First-principles data

Ru(dmbd)(CO) adsorbed on Ru(0001) (dmbd: 2,3-dimethylbutadiene) was studied in rev-vdW-DF2 (remark: this method missed its lab check), where its formation energy (against Ru(s), CH4(g), H2O(g) and H2(g)) equals 5.51 eV.